Mn substituting for Fe in YFeC (P42/mmc) (1 in 8) was studied in r²SCAN+rVV10 (remark: doubtful: the cells may be in different spin or electronic states, so their differences needn't come from the stated change), where its N(E) within ~0.4 eV of EF equals 0.507 states/eV per atom, its spin polarisation near the Fermi level equals -39.44 % and its total spin magnetic moment of the cell equals 13.35 μ_B.

Within Stillinger-Weber (force field), ordered Cd0.25Hg0.5Zn0.25S (I-42m) is found to have an elastic tensor component C44 of 32.01 GPa, a Hill-averaged Poisson ratio of 0.324, a longitudinal sound speed in the polycrystalline material of 4.063 km s⁻¹, a polycrystalline shear wave velocity of 2.075 km s⁻¹ and an elastic-constant Debye temperature TD of 241.0 K.

Within mBEEF, NiAs-type STi (11-20) (film 8.0 angstroms in thickness) (remark: doubtful: it includes the strain energy of another functional's geometry) is found to have an E_surf of 1.07 J/m2.

The neutral point defect V_{La} (next to 2 As and 4 Se) in As3La8Se5 (R-3m) (32-atom supercell) was studied in optB88-vdW, where its N(E) within ~0.4 eV of EF equals 0.459 states/eV per atom.